{"compound": "Si(100)-(2×1), with one H on each dimer atom", "system": "etch step (*Si)2(*SiH)GeH + HCl(g) → (*Si)(*SiH)GeHCl + *SiH (HCl breaking the Ge-Si back bond; Ge in place of the reacting Si atom), 1.18 nm² cell", "method": "RPBE//r²SCAN+rVV10", "remark": "not checked against measurements", "reaction energy referenced to the separated reactants [eV]": 0.51}
{"compound": "the reaction cyclo[CCHCHCHCHCH]* → CHCHCHCHCHC* on Si-terminated tetragonal MoSi2(112)", "method": "optB88-vdW//rev-vdW-DF2", "remark": "not checked against measurements", "reaction energy with each species adsorbed separately [eV]": 0.75}
{"compound": "the reaction Ru(tmm)(CO)* → Ru(tmm)* + CO* on Ru(10-15)", "system": "tmm: trimethylenemethane", "method": "r²SCAN+rVV10//rev-vdW-DF2", "remark": "this method puts whole depositions too far uphill", "reaction energy with each species adsorbed separately [eV]": -0.03}
{"compound": "bare Mo(110) slab", "system": "reaction MoO2Cl2 → MoO2Cl* + Cl* at a full inhibitor layer of methanesulfonic acid (bound by MeSO3H → CH3SO3* + ½ H2; 5.9 per nm²), less one molecule per cell,, supercell area of 1.54 nm²", "method": "r²SCAN+rVV10", "remark": "not checked against measurements; the inhibitors move aside, over an unknown barrier; the reference layer relaxed to a lower form", "energy change of reaction from isolated reactants to adsorbed products [eV]": -0.82}
{"compound": "splitting of surface-bound SiH2N(C(CH3)(NCH3))(CH3) into surface-bound SiHN(C(CH3)(NCH3))(CH3) and one hydrogen adatom on the Ni-terminated (100) face of δ-phase Ni2Si (unit cell with b < a < c)", "method": "optB88-vdW//rev-vdW-DF2", "remark": "not checked against measurements", "reaction energy with each species adsorbed separately [eV]": 0.16}
{"compound": "amorphous SiO2 film surface with an areal OH density of 4.1/nm²", "system": "reaction O-[C4H12NSi]* + Ru(EtCp)(NC4H4) → O-Ru(NC4H4)* + [C4H12NSi]EtCp (Ru(EtCp)(NC4H4) = (ethylcyclopentadienyl)(pyrrolyl)ruthenium) at a full inhibitor layer of bis(dimethylamino)dimethylsilane (bound by SiMe2(NMe2)2 + H* → SiC4H12N* + C2H7N; 2.1 per nm²), supercell area of 1.45 nm²", "method": "HSE06-D3(BJ)//r²SCAN+rVV10", "remark": "not checked against measurements; one patch of a glass that a learned potential made; the slab has a lower form", "energy change of reaction from isolated reactants to adsorbed products [eV]": 2.84, "energy of the separated products relative to the separated reactants [eV]": 3.69}
{"compound": "H2* → 2 H* on Zn-precovered Ir(111) (15.5 Zn/nm²)", "system": "A = 1.03 nm²", "method": "r²SCAN+rVV10//rev-vdW-DF2", "remark": "not checked against measurements", "reaction energy with each species adsorbed separately [eV]": 0.59}
{"compound": "amorphous Si3N4 with 4.3 NH2 and 4.3 NH per nm²", "system": "reaction N-H* + Hf(MeCp)2Me(OMe) → N-Hf(MeCp)2Me* + MeOH (Hf(MeCp)2Me(OMe) = methoxo(methyl)bis(methylcyclopentadienyl)hafnium) at a full inhibitor layer of acetylacetone (enol) (bound by Hacac + NH2* → C5H7O2* + NH3; 3.4 per nm²), less one molecule per cell,, 1.16 nm² cell", "method": "HSE06-D3(BJ)//r²SCAN+rVV10", "remark": "not checked against measurements; a spectator ligand has slipped on or left its metal; its edge-sharing tetrahedra may be unusually reactive; one patch of a glass that a learned potential made; the slab has a lower form", "energy change of reaction from isolated reactants to adsorbed products [eV]": 2.39}
{"compound": "*CH3CHCH → *CH2CHCH + *H on t-WSi2(112) (tetragonal phase, Si-terminated)", "method": "rev-vdW-DF2", "remark": "not checked against measurements", "reaction energy with each species adsorbed separately [eV]": -0.39}
{"compound": "AlN(0001) slab in which three of every four top aluminum atoms carry NH2 and the fourth carries NH3", "system": "reaction N-H* + Ru(EtCp)(NC4H4) → N-Ru(EtCp)* + pyrrole (Ru(EtCp)(NC4H4) = (ethylcyclopentadienyl)(pyrrolyl)ruthenium), supercell area of 1.00 nm²", "method": "optB88-vdW//r²SCAN+rVV10", "remark": "not checked against measurements; the polar slab has an unscreened field", "reaction energy between isolated reactants and isolated products, surface annealed [eV]": 0.67}
{"compound": "amorphous HfO2 film surface with an areal OH density of 6.7/nm²", "system": "reaction O-H* + Hf(NMe2)4 → O-Hf(NMe2)3* + HNMe2 (Hf(NMe2)4 = tetrakis(dimethylamido)hafnium) at a full inhibitor layer of hexanethiol (bound by HexSH + OH* → C6H13S* + H2O; 4.2 per nm²), less one molecule per cell,, supercell area of 1.19 nm²", "method": "HSE06-D3(BJ)//r²SCAN+rVV10", "remark": "not checked against measurements; one patch of a glass that a learned potential made; the separated products may be too high", "energy of the separated products relative to the separated reactants [eV]": -0.07}
{"compound": "Si2H6* + F* → SiH3SiH2* + HF* on the Si-terminated PtSi(011) surface (b < a < c)", "method": "optB88-vdW//rev-vdW-DF2", "remark": "not checked against measurements", "reaction energy with each species adsorbed separately [eV]": 0.90}
{"compound": "the reaction CH3CCCCH3* → CH3CC* + CH3C* on Al-terminated RuAl(100)", "method": "r²SCAN+rVV10//rev-vdW-DF2", "remark": "not checked against measurements", "reaction energy with each species adsorbed separately [eV]": 1.19}
{"compound": "a-Al2SiO5", "system": "reaction Al-O + H2O → Al-OH + H-O of one molecule with one Al-O bond, arithmetic mean across 3 typical bonds", "method": "rev-vdW-DF2 on r²SCAN+rVV10 geometries", "remark": "the same calculation in r2SCAN+rVV10 missed its lab check on reaction energies; a learned potential made the glass; the search is unsure in glasses with a metal; at some sites the attacked bond doesn't fully break", "product-state energy with the free molecule plus empty glass as the zero of energy (negative = more stable) [eV]": 0.59}
{"compound": "amorphous Al2O3 film surface with an areal OH density of 7.2/nm²", "system": "reaction O-H* + PH2(tBu) → O-PH(tBu)* + H2 (PH2(tBu) = (tert-butyl)phosphine), supercell area of 1.11 nm²", "method": "rev-vdW-DF2//r²SCAN+rVV10", "remark": "not checked against measurements; one patch of a glass that a learned potential made; the slab has a lower form", "energy change of reaction from isolated reactants to adsorbed products [eV]": -0.50, "energy of the separated products relative to the separated reactants [eV]": -0.44, "energy cost of desorbing the volatile by-product [eV]": 0.06}
{"compound": "the reaction CH3CH* → CH3C* + H* on Si-terminated C54-TiSi2(111)", "method": "RPBE//rev-vdW-DF2", "remark": "not checked against measurements", "reaction energy with each species adsorbed separately [eV]": 0.27}